Simulation summary

Calculations on MgZrFe₄ in No. 216 with MACE-MPA-0 (machine-learned potential) yield a mean atomic volume of 14 Å^3/atom.
Calculations on BeCdSi2P4 in I-4 with PET-OMat-S (machine-learned potential) yield a mean atomic volume of 19 Å^3/atom.
Calculations on Rb4Sr4AsPBi2 in I4mm with GW (G0W0@HSE06) yield a calculated minimum direct band gap of 1.402 eV.
Calculations on Ca2Hf3ZrIr4 in C222 with DFT-LDA (remark: doubtful: it includes the strain energy of another functional's geometry) yield an energy of mixing ΔE_mix (reference states: CaHf₂Ir₂ and CaZr₂Ir₂, both in space group I4/mmm) of 0.952 meV per atom.
Calculations on Cd₃STe₂ in No. 44 (-2% (001) biaxial strain) with r2SCAN meta-GGA (remark: without LO-TO splitting) yield an ω_max(Γ) of 263 cm-1.
Calculations on SiBr3 in R-3 (at 1 GPa) with HSE06+D3 yield a calculated Eg of 5.3 eV.
With HSE06 hybrid DFT, we obtain for Sr₃PbO₄ in No. 221 (in the Sr₃CaO₄ lattice) a calculated Eg of 2.0 eV.
Calculations on Y2C3N6 in C2/m (+2.4% biaxial strain in the (001) plane, other dimensions held) with r2SCAN meta-GGA yield an εs of 12.
With MACE-MPA-0 (machine-learned potential), we obtain for AgPbBr3 in Pm (+2.4% biaxial strain in the (001) plane) an E_strain of 2.904 meV per atom and a direction-averaged in-plane stress σip (positive for tension) of 0.507 GPa.
Calculations on Fe4SbAs in Imma with r2SCAN meta-GGA (remark: doubtful) yield a mean atomic volume of 15 Å^3/atom.
With EAM (force field), we obtain for Pd8Ag in I4/mmm an elastic constant C44 of 66.65 GPa, a frequency of the highest optical mode at Γ in the computed cell of 184.6 cm-1, a Hill-averaged Poisson ratio of 0.384, a longitudinal sound speed in the polycrystalline material of 4.539 km/s, an isotropic aggregate VS of 1.968 km/s and a Debye temperature from elastic wave velocities of 268.8 K.
Calculations on CuHg2GaTe2SeS in P1 with r2SCAN+SOC yield an energy of mixing ΔE_mix (reference states: CuHg₂GaTe₃S and CuHg₂GaSe₃S, both in space group Cm) of 1.771 meV per atom.